RbK₄CuSb₂ in R3̄m, rhombohedral
functional: PBEsol+D4+SOC
m_e*: 0.19 mₑ

K₂Li₄PSb in Pmm2, orthorhombic
functional: HSE06
calculated lowest direct bandgap: 1.320 eV

Na₆AgAuO₂ in P6̄m2, hexagonal
functional: SevenNet-0 (machine-learned potential)
lowest Γ-point phonon frequency excluding acoustic modes (imaginary reported as negative): 24.19 cm^-1

AgInTe2 in I-42d, -2.4% biaxial strain in the (100) plane, other dimensions held
functional: TASK
calculated energy band gap: 1.17 eV
observed: unstrained AgInTe2 (I-42d): band gap 0.99 eV (300 K, indirect, absorption)

AlSiO₃ in P3̄1m, trigonal
functional: rMS-RPBEl
hole conductivity effective mass (directional harmonic mean): 0.840 mₑ

In₃AlSbAs₃ in Amm2, orthorhombic
functional: r2SCAN
remark: without LO-TO splitting
top zone-centre optical mode: 335 cm^-1

AgAcPb₂Se₄ in I4/mmm, tetragonal
functional: HSE06
calculated lowest direct bandgap: 1.122 eV

CsAuCl6 in R-3
functional: r²SCAN+D3(BJ)-ATM
average volume per atom: 28.2 A^3/atom

LaPdCuZn in R3m, -3.6% biaxial strain in the (11-20) plane
functional: PET-OMat-S (machine-learned potential)
lowest Γ-point phonon frequency excluding acoustic modes (imaginary reported as negative): 85.31 cm^-1

Ge₂ZrTiO₈ in Imm2, orthorhombic
functional: HSE06
average volume per atom: 10.4 A^3/atom

Zr₂Te₄SeS in Pm, monoclinic
functional: HSE06+D3(BJ)
calculated energy band gap: 0.00 eV

diruthenium trisilicide (Ru₂Si₃) in I4/mmm, tetragonal
functional: HSE06
lowest Γ-point phonon frequency excluding acoustic modes (imaginary reported as negative): 129.3 cm^-1